DFT results

formula  system  theory  remark  result
amorphous In-Ga oxide (In:Ga = 2:1)  O atom (neighbours In at 2.16 Å (which has 5 O), In at 2.18 Å (4 O), In at 2.27 Å (5 O), In at 2.30 Å (6 O); 2.48 Å from the defect) at an O vacancy holding one H (charge +1; as H on metal; the missing O was bonded to 2 In and 1 Ga; nearest metals In at 1.9 Å, Ga at 2.0 Å, In at 2.5 Å, In at 3.4 Å and In at 3.4 Å)  r2SCAN ΔSCF  not checked against measurements; a learned potential made the glass; without the cell's charged background, about 0.2 eV higher per unit of positive charge  O 1s core-level binding energy shift relative to the O average in the defect-free film 0.28 eV
the aqueous oxidation of the Si-Si bond of Si(OH)2-Si on an edge of a ten-atom cage cut from silicon and capped with H, as on a (100) face (a cluster model of silicon) by H2O2 with HCl  3 further explicit waters, etchant at 1 mol/L, its parts already together, multistep oxidation  PBE0-D3(BJ)/SMD//B3LYP-D4  this method missed its lab check; the change with temperature is unreliable  common logarithm of the transition-state theory (TST) rate per bond per second with 1 molar pre-associated etchant at 80 °C -0.9
amorphous In-Ga-Zn-O (In:Ga:Zn = 10:1:1)  O atom (bonded to 3 In and 1 Ga; 3.02 Å from the defect) at an O vacancy (charge 0; the missing O was bonded to 2 In, 1 Ga and 1 Zn; nearest metals In at 1.4 Å, Ga at 1.7 Å, In at 2.5 Å, Zn at 2.6 Å and In at 3.5 Å)  r²SCAN  such values missed their lab check; a learned potential made the glass  ¹⁷O quadrupole coupling constant (C_Q) -1.75 MHz; EFG asymmetry parameter η 0.41
amorphous In-Ga-Zn-O (In:Ga:Zn = 1:3:6)  Zn atom (neighbours O at 1.93, 2.01 and 2.04 Å; H at 1.64 Å; nearest metal Zn at 2.92 Å; 1.64 Å from the defect) at an O vacancy holding two H (charge +2; as one H on metal and a hydroxyl; the missing O was bonded to 4 Zn; nearest metals Zn at 1.8 Å, Zn at 2.1 Å, Zn at 2.7 Å, Zn at 2.9 Å and Ga at 3.5 Å)  HSE06 on r2SCAN geometries  such values missed their lab check; a learned potential made the glass  ⁶⁷Zn NMR quadrupolar coupling parameter C_Q -16.8 MHz; EFG asymmetry parameter η 0.40